According to RPBE, diffusion of the Si self-interstitial along the (211) twin boundary in C11b WSi2 (remark: not checked against measurements) has a migration barrier in the easiest direction minus the bulk's, plus the segregation energy of -3.28 eV.